Calculated properties

1. La2Ir3PtSn4 (space group P-4m2): rev-vdW-DF2 DOS within ~0.4 eV of EF 0.664 states/eV per atom
2. TiRhPdCu (space group Pmmm), Ta_Ti center, sublattice concentration 1/8: AM05 DOS within ~0.4 eV of EF 0.533 states/eV per atom
3. TiMn2O6 (10-10) (space group P-31m), 16.5 Å slab: GAM (remark: not the ground state; doubtful: it includes the strain energy of another functional's geometry) surface formation energy 1.31 J m-2
4. LiLuNiGe (space group F-43m): DFT-HSE06 calculated minimum vertical band gap 1.201 eV
5. GaSF (space group R3m), sheet, 1L nanosheet: TASK (remark: doubtful) ionization potential (IP) 7.53 eV
6. Zr8Ga4CN3 (space group P-3m1), v_Zr[0] center (site 1 of 4), supercell size: 48 atoms, reference: pure elements: PET-OMat-S (machine-learned potential) formation enthalpy 4.48 eV
7. Mn2IrPtSn2 (space group P-4m2): DFT-HSE06 bulk modulus 115 GPa
8. CaYNi4Si4 (space group Cmmm), Au_Ni center, sublattice concentration 1/12: DFT-HSE06 substitution energy E_sub 0.74 eV
9. BaAu2SnS4 (space group I222): PET-OMat-S (machine-learned potential) shear modulus (VRH average) 8.88 GPa, Hill-averaged Young's modulus 23.85 GPa, Hill-averaged Poisson ratio 0.343, isotropic aggregate VP 2.523 km s⁻¹, aggregate shear-wave velocity VS 1.234 km s⁻¹, θD from the mean sound velocity 136.4 K
10. Mn2Ga2Si, (0001) film, thickness ≈ 10 Å, indices referred to the ordered cell, In substituted for the outermost Ga: DFT (LDA) calculated energy band gap 0.00 eV
11. TiW2Mo4Al (space group R-3m), neutral W-on-Ti antisite, 32-atom cell: DFT-r2SCAN DOS within ~0.4 eV of EF 0.732 states/eV per atom
12. Ca2MgAsBi (space group Cmc21): DFT-PBEsol orientationally averaged effective hole mass (harmonic average) 0.331 m_0
13. TaReS4 (space group P1): r²SCAN+D3(BJ) a 7.854 angstrom, lattice parameter b 9.228 angstrom, c-axis lattice parameter 10.30 angstrom
14. Mg4La2AuAg (110) (space group Amm2), 6.0 Å slab: DFT-HSE06 calculated energy band gap 0.00 eV
15. VCr8 (100) (space group I4/mmm), 8.5 Å slab: HSE12s work function φ 3.79 eV
16. Au3Sb2 (010) (space group Pbam), 16.8 Å slab: MVS work function φ 4.66 eV